Computed values

| crystal | space group | system | method | remark | result | measured |
|---|---|---|---|---|---|---|
| SnCdO2 | Cm | - | GW (G0W0 from PBEsol) | - | theoretical band gap 1.44 eV | - |
| CdBr2 | - | nanosheet | LDA | - | theoretical smallest direct gap 3.234 eV | - |
| HfRuSi | F-43m | - | MACE-MPA-0 (machine-learned potential) | - | formation energy -0.46 eV per atom | - |
| Ge3Si11 | R3m | - | PBE0 | - | theoretical band gap 1.58 eV | - |
| HfZrO4 | P-4m2 | -1.6% uniaxial strain along [110] | PBEsol | - | energy relative to the unstrained cell 4.126 meV/atom; uniaxial stress, positive in tension -7.245 GPa | - |
| B2NP | P3m1 | - | r²SCAN | - | volume 8.8 Å³ per atom | - |
| hcp Ir | - | biaxially strained by -1.5% in the (11-20) plane | WC | - | theoretical band gap 0.00 eV | unstrained Ir (phase not stated): band gap 0 eV (metallic, no gap) |
| ordered Sn0.5Ge0.5S0.5Se1.5 | P3m1 | - | GLLB-SC | - | mean electron effective mass 0.37 electron masses | - |
| V2GeSn | P3m1 | - | PBEsol | - | density of states within about 0.2 eV of the Fermi level 1.145 states/eV per atom; mean Fermi velocity 2.998 10⁵ m/s | - |
| GeSi5N8 | R-3m | at 1.5 GPa | PBE | - | volume 8.7 Å³ per atom | - |
| As2InB3N6 | P3m1 | at 8 GPa | PBE+D3(BJ) | - | density of states within about 0.4 eV of the Fermi level 0.248 states/eV per atom | - |
| Cd3S2Te | P3m1 | -3% biaxial strain in the (0001) plane, other dimensions held | LDA | without LO-TO splitting | highest zone-center phonon frequency 322 cm⁻¹ | - |
| GeBiSb3Te7 | P3m1 | biaxially strained by +1.5% in the (0001) plane | rev-vdW-DF2 | - | strain normal to the (0001) plane -1.619 % | - |
| Pb3Ti2SnO9 | Pm | biaxially strained by +0.75% in the (001) plane | LAK | - | volume 13.6 Å³ per atom | - |
| TiN | - | biaxially strained by +1% in the (110) plane | MEAM (force field) | - | energy relative to the unstrained cell 3.362 meV/atom; mean in-plane stress, positive in tension 5.565 GPa | - |
| ordered In0.25Ga0.75P | R3m | biaxially strained by +1.5% in the (0001) plane | MS2 | - | hole mass (harmonic mean over directions) 0.259 m_e | - |